DFT results

O adsorbed at 1.6 per nm² on Ge(100)-(2×1) with one H terminating each dimer atom, reaction H2O(g) → O(surface) + H2(g), 1.28 nm² supercell by HSE06//r2SCAN+rVV10 (remark: r2SCAN+rVV10 missed its lab check on metals; a rebuilt layer, which a real surface needn't reach) → mean reaction energy (from zero up to this coverage) 0.13 eV
F-terminated Si(111) (one F per top Si atom) with 10.4 F per nm² additionally adsorbed, reaction 1/2 F2(g) → F(surface), 1.15 nm² supercell by RPBE//r2SCAN+rVV10 (remark: r2SCAN+rVV10 missed its lab check on metals; a rebuilt layer, which a real surface needn't reach) → mean reaction energy (from zero up to this coverage) -3.58 eV, mean reaction energy (from 6.9 per nm² up to this coverage) -3.88 eV
F-covered 4H-SiC(11-20) (bare starting surface, 1.9 F nm⁻²), reaction HF(g) → F(surface) + 1/2 H2(g), 1.07 nm² supercell by r2SCAN+rVV10 (remark: this method missed its lab check on metals) → mean reaction energy (from zero up to this coverage) -1.97 eV
S-covered Rh(100) at a coverage of 10.5 S atoms/nm², starting from the clean surface, reaction 1/2 S2(g) → S(surface), 1.15 nm² supercell by RPBE//r2SCAN+rVV10 (remark: r2SCAN+rVV10 missed its lab check; a rebuilt layer, which a real surface needn't reach; r2SCAN+rVV10's magnetism here may be an artefact) → mean reaction energy (from zero up to this coverage) -2.08 eV, mean reaction energy (from 7.0 per nm² up to this coverage) -0.41 eV